{"compound": "a free-standing (001) film of 6 cation layers cut from polar orthorhombic (Pca21) ZrO2", "system": "polar axis c, with 3 H2O taken up on each face and 1 × (H⁺ taken off on the positive face and H⁺ added on the negative face) per 27 Å² cell", "method": "HSE06 on r2SCAN+rVV10 geometries", "remark": "not checked against measurements; some molecules are loosely bound and turn easily; sensitive to the arrangement of H; the k-mesh can miss a band edge", "bulk-based EA of the positively polarized surface [eV]": 1.64, "E_vac − E_CBM(bulk) at the negative polar face [eV]": 0.62}
{"compound": "gas-phase ion-pair formation e⁻ + SiH2(NMe3) → SiH2⁻ + NMe3⁺ + e⁻", "method": "CCSD(T)//ωB97X-D3(BJ)", "remark": "not checked against measurements", "thermochemical reaction threshold ΔE(0 K) [eV]": 8.17}
{"compound": "SiC", "space_group": "P63mc", "system": "As on Si's site at the quadruple Shockley stacking fault (4,4) on (0001), 4H polytype, Zhdanov numbers counted towards the Si face, charge +1, relative to its cubic site in the bulk on the polar fault's lower-energy side", "method": "r2SCAN (VASP)", "remark": "not checked against measurements; uncertain by about 0.01 eV from the potential step across the fault", "site energy at 0.9 Å from the fault center toward the anion face (hexagonal stacking) [eV]": 0.128, "site energy ΔE in a cubic stacking environment, 1.6 Å from the centre of the planar defect towards the cation-terminated face [eV]": 0.123, "relative energy of the site in a cubic-stacked layer 3.5 Å from the fault centre towards the anion-terminated face [eV]": 0.088, "site energy ΔE in a cubic stacking environment, 4.1 Å from the centre of the planar defect towards the cation-terminated face [eV]": 0.146, "relative energy of the site with local hexagonal stacking 14.2 Å from the fault midplane on the cation-face side [eV]": 0.252}
{"compound": "the gas-phase dissociative electron attachment e⁻ + Rh(Me-amd)(CO) → Rh(CO)⁻ + Me-amd", "system": "Me-amd: N,N'-dimethylacetamidinato", "method": "r2SCAN-D4//ωB97X-D3(BJ)", "remark": "not checked against measurements", "thermochemical reaction threshold ΔE(0 K) [eV]": 1.84}